{"compound": "Cl transport along the coincidence interface of Rh(111) with SiO2(0001) (α-quartz, O-terminated)", "system": "13:4 coincidence cell, rotation angle 13.9°, SiO2 strained by -1.5% and -1.5%", "method": "RPBE", "remark": "the same calculation in r2SCAN missed its lab check; an idealized interface; metastable, as the host can rebuild around the defect", "energy of the Cl interstitial or interstitialcy above the most stable state of Cl there [eV]": 1.03}